Compound; Space group; Functional; Result
cubic silver magnesium selenide AgMg3Se4; Pm-3m, cubic; r2SCAN; "ε″ (interband, 0.5 eV) 12; ε″ (interband, 0.75 eV) 6.8; ε″ (interband, 1 eV) 1.5; ε″ (interband, 1.25 eV) 1.6; ε″ (interband, 1.5 eV) 4.0; ε″ (interband, 2 eV) 2.2"
Pt3InB; R-3m; r2SCAN; "ε″ (interband, 3 eV) 14; ε″ (interband, 5 eV) 6.4"
CsLiTe2; I-42d; r2SCAN+rVV10; "ε″ (interband, 3 eV) 2.8; ε″ (interband, 5 eV) 3.4"
orthorhombic strontium calcium copper antimonide SrCaCuSb2; Cmc21, orthorhombic; r2SCAN+rVV10; "ε″ (interband, 0.5 eV) 23; ε″ (interband, 0.75 eV) 16; ε″ (interband, 1 eV) 9.1; ε″ (interband, 1.25 eV) 3.8; ε″ (interband, 1.5 eV) 3.8; ε″ (interband, 2 eV) 2.9"
trigonal zirconium niobium tin carbide ZrNb3Sn2C2; P3m1, trigonal; r2SCAN; "ε″ (interband, 0.5 eV) 52; ε″ (interband, 0.75 eV) 46; ε″ (interband, 1 eV) 37; ε″ (interband, 1.25 eV) 26; ε″ (interband, 1.5 eV) 19; ε″ (interband, 2 eV) 16"
tetragonal strontium iron hafnium oxide Sr2FeHfO6; P4/mmm, tetragonal; r2SCAN+U; "ε″ (interband, 3 eV) 4.8; ε″ (interband, 5 eV) 0.65"
tetragonal Ag-Zn compound AgZn; I41/amd, tetragonal; r2SCAN; "ε″ (interband, 3 eV) 9.6; ε″ (interband, 5 eV) 2.8"
orthorhombic Y-Zn compound Y2Zn; Pnma, orthorhombic; r2SCAN; "ε″ (interband, 3 eV) 12; ε″ (interband, 5 eV) 4.8"
orthorhombic CaAsO3; Cmcm, orthorhombic; r2SCAN; "ε″ (interband, 0.5 eV) 0.28; ε″ (interband, 0.75 eV) 0.00; ε″ (interband, 1 eV) 0.00; ε″ (interband, 1.25 eV) 0.00; ε″ (interband, 1.5 eV) 0.00; ε″ (interband, 2 eV) 0.00"
tetragonal calcium nickel silicide CaNi4Si4; I4/m, tetragonal; r2SCAN; "ε″ (interband, 3 eV) 14; ε″ (interband, 5 eV) 10"
Ca5Pd6Sn; Immm; r2SCAN; "ε″ (interband, 3 eV) 5.9; ε″ (interband, 5 eV) 4.8"
Pt4CuSn; C2/m; r2SCAN; "ε″ (interband, 3 eV) 9.6; ε″ (interband, 5 eV) 7.0"
monoclinic scandium titanium nitride ScTi5N4; C2/m, monoclinic; r2SCAN; "ε″ (interband, 0.5 eV) 41; ε″ (interband, 0.75 eV) 35; ε″ (interband, 1 eV) 30; ε″ (interband, 1.25 eV) 27; ε″ (interband, 1.5 eV) 24; ε″ (interband, 2 eV) 18"
Ca3Ir2C; C2/c; r2SCAN; "ε″ (interband, 0.5 eV) 52; ε″ (interband, 0.75 eV) 18; ε″ (interband, 1 eV) 13; ε″ (interband, 1.25 eV) 11; ε″ (interband, 1.5 eV) 9.6; ε″ (interband, 2 eV) 9.1"
CdBi2; I4/mmm; r2SCAN+rVV10; "ε″ (interband, 3 eV) 12; ε″ (interband, 5 eV) 3.1"
CrMn2SbN; P4/mmm; r2SCAN; "ε″ (interband, 3 eV) 12; ε″ (interband, 5 eV) 6.9"